DFT-LDA run on MgZnC in F-43m, #216, m/n superlattice, m = 1, n = 1 finished: bulk modulus B = 131 GPa
rev-vdW-DF2 run on ordered GaTe0.5Se0.5, 2D sheet, bilayer, 180° twist, Se on top of Te (remark: doubtful) finished: electron affinity = 4.15 eV
r²SCAN+D3(BJ) run on Te2Se, 2D sheet, bilayer, one layer rotated by 180°, Te directly above Te finished: bilayer binding energy = 0.328 J/m²
r²SCAN run on ordered Mo0.5W0.5Pt2 in Pmmn, #59, m/n superlattice, m = 2, n = 2 finished: volume per atom = 15.2 Å³ per atom
PBEsol0 run on ordered Sr3Sn0.5Si0.5O in P4/mmm, #123, m/n superlattice, m = 2, n = 2 finished: volume per atom = 25.6 Å³ per atom
PBEsol+SOC run on ordered Fe2In0.5Ga0.5 in P-3m1, #164, m/n superlattice, m = 1, n = 1 finished: computed energy band gap = 0.00 eV
r²SCAN run on Ni4AlGaSi2Ge4 in P1, 2 + 2 superlattice finished: crystallographic density Dx = 6.756 g/cm3, average nearest-neighbour interatomic distance = 2.413 angstrom, length of lattice vector a = 5.610 angstrom, b-axis lattice constant = 5.996 angstrom, lattice constant c = 11.21 angstrom, Al–neighbour distance averaged over the 10 closest atoms = 2.636 angstrom
r²SCAN+D3(BJ) run on HfSnS4 in C2/m, #12 finished: strong-absorption onset (α = 10 μm⁻¹) = 2.169 eV, reflectivity R(λ = 589 nm) = 29.44 %, index of refraction n for 589 nm light = 3.317, k at 589 nm = 0.410, index of refraction n for 193 nm light = 2.763, k at 193 nm = 2.045
GGA-PBEsol run on TiW in Pm-3m finished: volume per atom = 15.5 Å³ per atom
GGA-PBEsol run on PtZn3 in I4/mmm, #139 finished: volume per atom = 13.8 Å³ per atom
HSE run on MgCdAt4 in I-4, 3 + 3 superlattice finished: formation energy = -1.12 eV per atom
PBEsol+DMFT run on Cu2Ni2InSb in P-4m2, 2 + 2 superlattice finished: computed energy band gap = 0.00 eV
PBEsol+DMFT run on RuNiAu2 in P4mm, #99 finished: computed energy band gap = 0.00 eV
PET-OMat-S (machine-learned potential) run on MnRuAs2P2 in P2/m, 1 + 1 superlattice finished: volume per atom = 15.2 Å³ per atom
r²SCAN run on LiCu3 in I4/mmm, #139 finished: electronic density of states near the Fermi level (within about 0.4 eV) = 0.276 states/eV per atom
DFT-LDA run on YGe2 in P6/mmm, #191 finished: electronic density of states near the Fermi level (within about 0.4 eV) = 0.455 states/eV per atom